DFT results

GaPtTi in P63/mmc
functional: r2SCAN
theoretical energy band gap: 0.00 eV

GeSe2Sn in Pm
functional: r2SCAN+rVV10
shear modulus G: 19 GPa
E-modulus: 48 GPa

AsBr2Na5S4 (001) in Amm2
functional: r2SCAN+rVV10
specific surface energy: 0.35 J/m²

B2CoFe in P21/m
functional: r2SCAN
bulk modulus: 272 GPa

BaTiNb4O13 in Cmcm
functional: r2SCANh
ion-clamped dielectric constant: 5.03
min. optical phonon freq. (Γ point): -141 1/cm
maximum phonon frequency ω_max at Γ (with NAC): 914 1/cm

Cd3O4Rb2 in Cm
functional: r2SCAN
enthalpy of formation: -1.21 eV/atom

OSZr in P213
functional: Boltzmann equation in r2SCAN+rVV10
off-diagonal share of the lattice thermal conductivity at 300 K from r2SCAN Boltzmann transport: 1.80 %
ratio of maximum to minimum directional lattice thermal conductivity at 300 K from the Boltzmann transport equation with the r2SCAN functional: 1.00
worst-direction phonon thermal conductivity kph at 300 K (Boltzmann transport, r2SCAN): 9.58 W/(m·K)
mean relative phonon linewidth at 300 K (BTE, r2SCAN): 0.72 %
average lattice thermal conductivity at 300 K (r2SCAN+rVV10): 9.58 W/(m·K)

CdMg5S6 in P31m
functional: r2SCAN
volume: 23.1 Å³/atom

S3Tm4 in R-3m
functional: r2SCAN+D4, from the optical spectrum
free-carrier plasma frequency ωp: 2.63 eV

AuIn2Y in I4/mmm
functional: Eliashberg theory (on r2SCAN's linear response, with PBEsol's spin-orbit correction)
linear specific heat coefficient γel (r2SCAN, incl. any SOC correction): 4.05 mJ/(mol K²)
anisotropic Eliashberg Tc (r2SCAN, with any spin-orbit correction): 0.3 K
λe-ph: 0.42
isotropic Eliashberg Tc: 0.2 K
intrinsic London penetration depth from r²SCAN, with any correction for spin-orbit coupling: 48 nm
clean-limit coherence length (r2SCAN, with any SOC correction): 3468 nm

CdCu2GeS2Te2 in C2
functional: r2SCAN
enthalpy of formation: -0.35 eV/atom

CaO
functional: r2SCAN+U
enthalpy of formation: -3.29 eV/atom
observed: formation enthalpy -635.1 kJ/mol (cubic, 298 K)

Co4CuTi3 in R-3m
functional: r2SCAN
shear modulus G: 78 GPa
E-modulus: 203 GPa

wurtz-stannite Cu2MgSe4Si, temperature: 600, carriers: holes, doping: 19
functional: r2SCAN
p-type power factor anisotropy at 600 K (AMSET, best-axis peak over worst-axis value at the same doping): 5.2
maximum p-type thermoelectric figure of merit at 600 K (assumed κL): 0.34
deformation potential E_def of the valence band: 0.9 eV
ε∞ (AMSET input): 7.0
AMSET input static dielectric constant ε0: 9.0
effective polar-optical-phonon (POP) energy: 35 meV

Ga2Mg2Te5 in P-3m1
functional: HSE06+D3
κL along a at 300 K (HSE06, BTE): 4.23 W/(m·K)
bb component of the lattice thermal conductivity tensor at 300 K (BTE with HSE06 force constants): 4.23 W/(m·K)
BTE-predicted c-direction phonon thermal conductivity κph at 300 K in HSE06: 1.10 W/(m·K)
proportion of heat-carrying phonon scattering due to 4-phonon interactions at 300 K (Peierls-Boltzmann equation, HSE06 hybrid functional): 14.5 %
largest eigenvalue of the κl tensor at 300 K (HSE06 + BTE): 4.23 W/(m·K)
Λ50 at 300 K (phonon BTE, HSE06): 20.5 nm

Cd2GeP4Si in I-4, temperature: 900, bands: hse06, carriers: holes, doping: 19
functional: AMSET without the carriers' screening of phonons (r2SCAN's bands fitted to HSE06's, with spin-orbit coupling)
Seebeck coefficient calculated with AMSET at 900 K and a hole concentration of 10¹⁹ cm⁻³: 486 uV/K
AMSET power factor S²σ at optimal hole doping at 900 K: 33.4 μW/(cm K²)
maximum p-type power factor along the best axis at 900 K from AMSET: 33.7 μW/(cm K²)
p-type power factor anisotropy at 900 K (AMSET, best-axis peak over worst-axis value at the same doping): 1.0
maximum p-type thermoelectric figure of merit at 900 K (assumed κL): 1.43